Calculated properties

Calculations on Bi single atom + V_Se(top) in free-standing 1H-MoSe₂ monolayer (where it lands from below) with r²SCAN+rVV10 yield a Bader charge of Bi of 0.11 e, a Hirshfeld moment of Bi of 2.57 μB, a net spin moment of 3 μB and a shortest Bi-Se distance of 3.58 Å.